First-principles data

compound; symmetry; system; method; remark; result; measured
Zn3LiPd2Y6; #107; -; r2SCAN+SOC; -; density of states within about 0.4 eV of the Fermi level 0.665 states/eV per atom; -
Bi2BeCs4; #166; -; r2SCAN+SOC; -; energy of formation -0.43 eV per atom; -
ScPb2TaO6; Amm2; -; PBEsol; -; static permittivity 52.9; PbSc0.5Ta0.5O3 (alloy): static permittivity 2000 (ceramic, 313 K, at 1 kHz, under 4 V/um bias)
SnCdAg; #107; -; HSE06; -; "density of states within about 0.2 eV of the Fermi level 0.326 states/eV per atom; elastic constant C11 60.92 GPa; elastic constant C12 71.63 GPa; elastic constant C13 45.51 GPa; elastic constant C33 71.09 GPa; elastic constant C44 -13.77 GPa"; -
ZnLiN; #160; -; PET-OMat-S (machine-learned potential); -; lowest optical phonon at the zone centre (negative if imaginary) 49.70 cm⁻¹; -
KFrF2; #166; -2.4% biaxial strain in the (0001) plane; r2SCAN+SOC; -; volume 23.1 Å³ per atom; -
TlMoOCl4; #5; -1.5% biaxial strain in the (100) plane; PBEsol+DMFT; -; "largest lasting moment of a d shell in the paramagnet 0.894 μB; largest instantaneous moment of a d shell 1.714 μB"; -
Mo2Si; #129; on the lattice of Ti2Si; HSE06; -; density of states within about 0.2 eV of the Fermi level 0.521 states/eV per atom; -
TiSiC2; #115; +1.6% uniaxial strain along [100]; PBEsol+DMFT; -; "largest lasting moment of a d shell in the paramagnet 0.024 μB; largest instantaneous moment of a d shell 1.438 μB"; -
Al2In5P4As3; #160; +0.8% biaxial strain in the (0001) plane; HSE06; -; calculated band gap 1.26 eV; -
rutile-type IrO2; -; -2% uniaxial strain along [110]; r²SCAN; -; mean transverse strain 0.344 %; -
Y2LaNC2; #164; -2% biaxial strain in the (0001) plane; r2SCAN-L; -; volume 16.5 Å³ per atom; -
SnZn2SiP4; #82; -; HSE06; -; calculated band gap 2.03 eV; -
Ba4N2HI; #166; -; HSE06; -; "elastic constant C13 19.78 GPa; elastic constant C33 61.83 GPa; elastic constant C44 17.98 GPa; Poisson's ratio (Hill average) 0.280; longitudinal speed of sound in a polycrystal 3.400 km/s; transverse speed of sound in a polycrystal 1.879 km/s"; -
BeNaSb; #129; -; PET-OMat-S+D3(BJ) (machine-learned potential); -; bulk modulus 43 GPa; -
AlIrRuMg; #216; -; PBEsol; -; "lowest optical phonon at the zone centre (negative if imaginary) 143.3 cm⁻¹; electron-phonon coupling constant λ 0.419; electrons' mean free path at 300 K 6.828 nm"; -
VNi; #221; on the lattice of MoV; LDA; -; "density of states within about 0.2 eV of the Fermi level 1.948 states/eV per atom; mean Fermi velocity 2.417 10⁵ m/s; spin polarisation near the Fermi level 11.95 %; largest spin moment on one atom 0.813 μB"; -
herzenbergite (SnS); -; -; r²SCAN; -; calculated band gap 1.15 eV; band gap 1.1 eV
SnSrF6; #148; -; LDA; -; volume 12.3 Å³ per atom; -
La6Te4SO; #12; -; PBEsol; -; energy of formation -1.84 eV per atom; -
Mg2GeZn2O5; #160; -; MACE-MPA-0 (machine-learned potential); -; energy of formation -1.87 eV per atom; -
AlNbO4; Cmmm; -; MACE-MPA-0 (machine-learned potential); -; "shear modulus (Hill average) 99.06 GPa; Young's modulus (Hill average) 254.7 GPa; Poisson's ratio (Hill average) 0.285; longitudinal speed of sound in a polycrystal 8.326 km/s; transverse speed of sound in a polycrystal 4.563 km/s; elastic Debye temperature 687.4 K"; -
AlCoTa; #74; -; PBEsol; -; elastic Debye temperature 447.4 K; -
SnBa4GeSeS7; #1; -; HISS; doubtful; hole mass (harmonic mean over directions) 0.613 m_e; -